Calculated properties

crystal & space group & system & method & remark & result \\
\hline
O loss from CH$_{3}$C(O)$_{2}$CHC(CH$_{3}$)O* to give acac* + O* on Ir(111) & - & acac: acetylacetonate & rev-vdW-DF2 & - & C-O distance in the transition state (breaking bond) 1.75 Å; magnitude of the transition state's imaginary frequency (rigid slab) 255 cm-1; net Bader charge on the adsorbate in the transition state -1.28 e; zero-point correction to the forward barrier -0.05 eV \\
hydroxylated α-Al$_{2}$O$_{3}$(0001) (15.3 bridging OH/nm²) & - & Sn atom (in F3Sn; bonded to 3 F, and to 2 O of the surface) of reacted SnF4 (split into F3HOSn (with OH from the slab, on O) and F (on Al)), at a coverage of 0.73/nm² & r2SCAN ΔSCF on r2SCAN+rVV10 geometries & not checked against measurements; other products may be lower; less sure, as electrons probably drifted into a level that the hole pulls down & core-level Sn 3d5/2 binding-energy shift (relative to Sn bonded to 4 F in gaseous SnF4) -3.98 eV; final-state (screening) part of the Sn 3d5/2 shift (relative to Sn bonded to 4 F in gaseous SnF4) -1.59 eV \\
polar orthorhombic (Pca21) HfO2 with Sr on 3.12% of the cation sites and compensating vacancies on 1.56% of the O sites & - & (111) film at +2% biaxial strain, one quasi-random Hf31SrO63 cell, uniform polarization reversal through the tetragonal structure & r2SCAN+rVV10 & not checked against measurements; the tetragonal structure is no minimum here, so the path may pass by others & switching barrier 51.3 meV per formula unit; energy of the reversed state relative to the start, with the dopants left in place 19.7 meV per formula unit; spontaneous polarization (half the charge switched along c) 44.0 μC/cm²; spontaneous polarization (normal to the film) 25.0 μC/cm² \\
polar orthorhombic (Pca21) Hf0.25Zr0.75O2 with Ce on 6.25% of the cation sites & - & stress-free, one quasi-random Zr23Hf7Ce2O64 cell, uniform polarization reversal with oxygen crossing the cation planes, through Pbcm & r2SCAN+rVV10 & - & mean travel of the anions relative to the cations 0.715 Å; effective charge of an anion over its travel -2.03 e \\
8-cation-layer α-Al$_{2}$O$_{3}$(10$\bar{1}$0) slab (corundum, R$\bar{3}$c) in vacuum & - & indexed on a 4.8 × 4.8 × 13.0 Å cell, 2×1 cell, bare, doped with 1 Y for Al per 123 Å² cell, dopants in the outermost cation layer & LDA on r2SCAN+rVV10 geometries & the same calculation in r2SCAN+rVV10 missed its lab check & segregation energy from the film's middle (negative if favorable) -1.835 eV per Y \\
anatase polymorph of TiO$_{2}$ & - & (101)-oriented film under -2% biaxial strain, space group C2/m, axes of the ideal anatase cell & PBEsol on r2SCAN+rVV10 geometries & this method missed its lab check & optical permittivity along a 6.64; optical permittivity along b 7.04; optical permittivity along c 6.20 \\
α-cristobalite SiO2(101) with 4.9 single silanols per nm² & - & N atom (in C8H21HfN2O; bonded to 2 C and Hf; one of 2 alike) of the adsorbed product of the step O-Hf(NEt2)3* + H2O → O-Hf(NEt2)2(OH)* + HNEt2 (earlier: Hf(NEt2)4 binds at O-H and loses NEt2 as HNEt2), coverage 0.61 per nm² & r2SCAN ΔSCF on r2SCAN+rVV10 geometries & not checked against measurements; the product may have lower forms & core-level N 1s binding-energy shift (relative to N bonded to 2 C and Hf in gaseous Hf(NEt2)4) 0.11 eV; initial-state part of the N 1s shift (relative to N bonded to 2 C and Hf in gaseous Hf(NEt2)4) 0.50 eV; final-state (screening) part of the N 1s shift (relative to N bonded to 2 C and Hf in gaseous Hf(NEt2)4) -0.39 eV \\
LiTaO$_{3}$ & #161 & LiNbO$_{3}$ structure, under uniaxial tensile stress along [10$\bar{1}$$\bar{1}$] & DFT-r2SCAN & - & strain energy (at 10% tensile strain) 48.4 meV/atom; strain energy (at 12.5% tensile strain) 63.9 meV/atom \\
amorphous oxide with a metal composition of In:Ga:Zn = 1:1:4 & - & Ga atom (bonded to 4 O; 3.11 Å from the defect) at interstitial H (charge -1; as H on metal; nearest metals Ga at 1.5 Å, Ga at 2.3 Å, Zn at 2.5 Å, Zn at 3.0 Å and Ga at 3.1 Å) & DFT-r2SCAN & such values missed their lab check; a learned potential made the glass; usually not the lowest form at this charge; the sign means little, as η is near 1 & quadrupole coupling C_Q of ⁷¹Ga -6.9 MHz; field-gradient asymmetry η 0.97 \\
Ta(NH)I$_{2}$(ads) on nitrogen-terminated ε-TaN(10$\bar{1}$1) & - & - & rev-vdW-DF2 & - & shortest bond from adsorbate Ta to surface N 2.11 Å; shortest bond from adsorbate Ta to surface Ta 2.76 Å; shortest bond from adsorbate I to surface Ta 2.91 Å; shortest bond from adsorbate N to surface Ta 2.16 Å; longest Ta-I bond length within the adsorbate 2.79 Å; Ta-N bond length within the adsorbate 2.02 Å \\
initially bare bixbyite Y2O3(111), after adsorbing 4.6 HCl per nm² & - & 1.94 nm² cell & r2SCAN+rVV10 & a rebuilt layer, which a real surface needn't reach & mean Bader charge (added H bonded to 1 O) 0.58 e; mean H-O bond length (added H bonded to 1 O) 0.967 Å \\
InGaZnO$_{4}$ quenched into the amorphous state at 3 K ps⁻¹ & - & O atom (bonded to 1 In and 2 Ga; 2.52 Å from the defect) at interstitial H (charge -1; as H on metal; nearest metals Zn at 1.8 Å, In at 2.0 Å, In at 2.4 Å, Ga at 2.7 Å and Ga at 2.7 Å) & DFT-r2SCAN & not checked against measurements; a learned potential made the glass; usually not the lowest form at this charge; without the cell's charged background, about 0.2 eV higher per unit of positive charge; with the core hole its sign may differ & initial-state O 1s binding-energy shift (relative to its element's mean in the defect-free film) 0.02 eV; initial-state O 1s binding-energy shift (relative to the same atom without the defect) -0.20 eV \\
HfSi & #62 & (100) facet, outer planes as cut: Si/Hf/Hf/Si at depths of 0.0/0.9/1.9/2.8 Å, axes: 6.9 × 3.8 × 5.2 Å & optB88-vdW//rev-vdW-DF2 & not checked against measurements & surface energy 2.50 J/m2 \\
the gas-phase dissociative electron attachment e⁻ + RhCp(CO)(CNMe) → RhCp(CO) + CNMe⁻ (as loosely held pieces) & - & CNMe: methyl isocyanide & r2SCAN-D4//ωB97X-D3(BJ) & not checked against measurements; a ground state's spin is unsure & thermochemical threshold energy at 0 K 2.69 eV \\
dissociation of adsorbed NH$_{3}$ to adsorbed NH$_{2}$ and H on Rh(111) with 1.3 preadsorbed acetylacetonate ligands per nm² & - & 1.57 nm² cell, acac: acetylacetonate & harmonic transition-state theory on rev-vdW-DF2 & this method missed its lab check on clean surfaces' barriers & log10 of the forward rate constant in s⁻¹ (200 °C) 0.4; log10 of the forward rate constant in s⁻¹ (300 °C) 2.7; log10 of the forward rate constant in s⁻¹ (400 °C) 4.2; log10 of the backward rate constant in s⁻¹ (300 °C, per site at unit coverages) 4.2 \\
reaction Mn(OH)(CO)$_{3}$⁺(g) → Mn(OH)(CO)$_{2}$(g) + CO⁺(g) & - & - & ωB97M-V//ωB97X-D3(BJ) & not checked against measurements; far from the other functionals; a ground state's spin is unsure & dissociation energy at 0 K 8.39 eV \\
gas-phase reaction Ir(MeCp)(C2H4)2 + H2 → IrH(C2H4)2 + MeCpH & - & - & r2SCAN-D4//PBE0-D3(BJ) & not checked against measurements & reaction enthalpy at 298 K 177.8 kJ/mol \\
amorphous SiOC (9 at.% C, no H, modeled as Si$_{42}$C$_{10}$O$_{64}$) & - & one NO molecule, lowest-energy interstitial site of one cell, centre 3.12 Å from the nearest pristine host atom, shortest contact with the host N···O 2.96 Å & r2SCAN+rVV10 & not checked against measurements; the glass is a bond-switching model; the search can miss sites where the gas takes an electron or reacts & solution energy (from the free gas, negative if bound) -0.35 eV; zero-point correction to the solution energy 0.03 eV \\
aqueous cleavage of the Si-F bond of Si(OSiH3)2(OH)-F (a cluster model of fluorinated SiO2) by acid hydrolysis with H3O⁺ & - & with 3 extra explicit water molecules and 1 M etchant, via an associative route & ωB97M-V/SMD//B3LYP-D4 & this method missed its lab check; the change with temperature is unreliable; probably too high, as the hydronium must stay beside the bond & Gibbs energy barrier at 80 °C (largest rise from the reactants or any minimum reached first) 101.8 kJ/mol; log10 of the Eyring rate per bond in s⁻¹ (80 °C, 1 mol/L of etchant) -2.2; Gibbs energy barrier at 160 °C (largest rise from the reactants or any minimum reached first) 116.6 kJ/mol; log10 of the Eyring rate per bond in s⁻¹ (160 °C, 1 mol/L of etchant) -1.1 \\
trigonal LiNbO$_{3}$ & - & substitutional W impurity at the Nb site (W$_\text{Nb}$) & DD-RSH-CAM & - & distance from the W atom to its nearest neighbour, O (charge -2) 1.95 Å; displacement of the W atom from the lattice site (charge -2) 0.14 Å \\
wurtzite GaN alloyed with Y at 33.3% of the cation sites & - & (0001) thin film under -3% biaxial strain, one quasirandom Ga$_{32}$Y$_{16}$N$_{48}$ supercell & DFT (LDA) & not checked against measurements & static permittivity perpendicular to c (at fixed strain) 11.96; static permittivity along c (at fixed strain) 13.61 \\
reaction Al(C$_{2}$H$_{5}$)$_{2}$* + TaI$_{5}$* → Al(C$_{2}$H$_{5}$)$_{2}$I* + TaI$_{4}$* on the Al-terminated Al$_{3}$Ta(110) surface & - & - & harmonic transition-state theory on r2SCAN+rVV10//rev-vdW-DF2 & the same calculation in rev-vdW-DF2 missed its lab check on barriers; further bonds break past the saddle & log10 of the backward rate constant in s⁻¹ (300 °C, per site at unit coverages) -0.5 \\
CH$_{3}$NH$_{2}$/Mo(110) adsorption system & - & - & RPBE//rev-vdW-DF2 & the same calculation in rev-vdW-DF2 missed its lab check & adsorption energy (negative if bound) -0.66 eV; formation energy (against CH4(g), NH3(g) and H2(g)) 0.51 eV \\
La-substituted polar orthorhombic Hf$_{0.5}$Zr$_{0.5}$O$_{2}$ with La on 6.25% of cation sites and 1.56% of the O sites vacant to compensate it & - & single-domain (111) epitaxial film at 0% in-plane biaxial strain, single Hf$_{15}$Zr$_{15}$La$_{2}$O$_{63}$ SQS, 1 ∥ long axis, 3 ∥ polarization defined relative to the fluorite phase & DFT-PBEsol & not checked against measurements & elastic constant C11 344 GPa; elastic constant C22 353 GPa; elastic constant C33 353 GPa; elastic constant C23 122 GPa; elastic constant C13 111 GPa; elastic constant C12 137 GPa \\
beta-Si$_{3}$N$_{4}$ & #176 & substitutional In impurity at the Si site (In$_\text{Si}$), -1 charge state, excluding phonon scattering by free carriers, isotropic average & HSE06 (partly with r2SCAN force constants) + T-matrix and Boltzmann transport & the same calculation in r2SCAN missed its lab check on dopants that give free carriers; the defect's scattering is probably a little low; may not be converged in the phonon mesh; this method makes the pure crystal's conductivity far too high & lattice thermal conductivity at 300 K (1e17 defects/cm³) 203 W/(m K); lattice thermal conductivity at 300 K (1e18 defects/cm³) 192 W/(m K); lattice thermal conductivity at 300 K (1e19 defects/cm³) 143 W/(m K); lattice thermal conductivity at 300 K (1e20 defects/cm³) 63.4 W/(m K) \\
Zr$_{5}$Ni$_{4}$Al & #83 & DFT-r2SCAN optimised crystal structure & r2SCAN + spin-orbit coupling & - & mean Fermi velocity 2.93 ×10⁵ m/s \\
the gas-phase ion-pair formation e⁻ + VO(OMe)3 → VO(OMe)2⁻ + OCH3⁺ (rearranged) + e⁻ & - & - & r2SCAN-D4//ωB97X-D3(BJ) & not checked against measurements & thermochemical threshold energy at 0 K 10.35 eV \\
hydroxylated monoclinic HfO$_{2}$($\bar{1}$11) with 2.3×10¹⁴ cm⁻² terminal and 2.3×10¹⁴ cm⁻² bridging OH groups & - & reaction O-H* + SiPh(OMe)3 → O-SiPh(OMe)2* + MeOH (first ligand exchange), lateral cell area of 1.31 nm² & r2SCAN+rVV10 & - & length of the new Si-O bond in the product 1.80 Å \\
gas-phase protolysis Rh(CH2CHCHCH2)Cp + HCOOH → Rh(CH2CHCHCH2)(HCOO) + CpH & - & - & PW6B95-D3(BJ)//ωB97X-D3(BJ) & the same calculation in ωB97M-V missed its lab check on transition metals' reaction enthalpies & reaction enthalpy at 298 K 101.7 kJ/mol \\
amorphous SiCN:H dielectric whose H atomic fraction is 21% (represented by Si$_{46}$N$_{32}$C$_{26}$H$_{28}$) & - & reaction Si-C + HF → Si-F + H-C of one molecule with one Si-C bond, representative scissile bond of 1.91 Å, attacked Si center bearing 2 N and 2 C, departing C bearing 1 H and 3 Si, angled 97°, 112° and 127° from that bond & r2SCAN+rVV10 & not checked against measurements; the glass is a bond-switching model; this glass's gap and easiest reactions may be those of defects & energy of the molecule beside the bond before it reacts (relative to the free gas and the empty glass) -0.60 eV \\
neutral In atom interacting with a neutral Hf atom in vacuum & - & lowest-energy spin-unrestricted solution found & scalar-relativistic PBE0 & unlike r2SCAN's & net number of unpaired spins (1.6 Å apart) 1 \\
N_O in amorphous In-Zn oxide (In:Zn = 1:3) & - & O site, d(O–Zn) = 1.99, 2.02 Å and d(O–In) = 2.13, 2.30 Å in the pristine structure & DD-PBE0 & a learned potential made the glass; not checked against measurements, and a related check on crystals missed; a single hole may be bound too weakly; one site in one model & effective correlation energy U -0.03 eV \\